Formula, Symmetry, Functional, Result
rhombohedral Hf2ZrN2 (hafnium zirconium nitride), "R-3m, No. 166", "Eliashberg theory (on r2SCAN's linear response, with PBEsol's spin-orbit correction)", "Sommerfeld constant from r2SCAN with any spin-orbit coupling correction included 4.06 mJ/(mol K²); r2SCAN superconducting critical temperature from the anisotropic Eliashberg equations with any spin–orbit coupling (SOC) correction applied 0.1 K; electron-phonon coupling constant λ 0.34; isotropic Eliashberg T_c 0.1 K; intrinsic London penetration depth from r²SCAN, with any correction for spin-orbit coupling 69 nm; ξ_clean (r²SCAN, incl. spin-orbit coupling correction, if any) 4567 nm"
cubic Hf4BN3, "Pm-3m, No. 221", "Eliashberg theory (on r2SCAN's linear response, with PBEsol's spin-orbit correction)", "Sommerfeld constant from r2SCAN with any spin-orbit coupling correction included 7.99 mJ/(mol K²); r2SCAN superconducting critical temperature from the anisotropic Eliashberg equations with any spin–orbit coupling (SOC) correction applied 4.9 K; electron-phonon coupling constant λ 0.62; isotropic Eliashberg T_c 4.3 K; r2SCAN pairing gap variation over the Fermi surface, with spin-orbit correction if any 63 %; intrinsic London penetration depth from r²SCAN, with any correction for spin-orbit coupling 44 nm"